Calculated properties

At the r2SCAN+rVV10 level, TaC(100) on top of 6H SiC(10-10) shows a minimum atom–atom distance between film and substrate of 1.91 Å and a potential step due to the interface dipole of -1.43 eV.